Computed values

Formula & Case & Functional & Remark & C_Q (e²qQ/h) of ⁶⁷Zn [MHz] \\
\hline
amorphous InGaZnO4 (cooled at 3 K/ps) & Zn atom (bonded to 3 O and 1 H; to 4 O without the defect; 1.88 Å from the defect) at an O vacancy holding one H (charge -1; as H on metal; the missing O was bonded to 1 Ga and 2 Zn; nearest metals Ga at 1.8 Å, Zn at 2.0 Å, Zn at 2.7 Å, Ga at 3.0 Å and Ga at 3.3 Å) & HSE06 on r²SCAN geometries & such values missed their lab check; a learned potential made the glass; metals trap two of the electrons, and in HSE06 such forms are almost never as stable as charge +1; includes a lasting rearrangement of the glass & 38.3 \\